Simulation summary

According to SevenNet-l3i5 (machine-learned potential), Hf1 O6 Ru1 Sr2 in P4/mmm (remark: without LO-TO splitting) has a highest zone-center phonon of 767 cm⁻¹. At the DFT (PBE) level, cubic perovskite cesium lead tribromide (remark: without LO-TO splitting) shows a highest zone-center phonon of 76 cm⁻¹.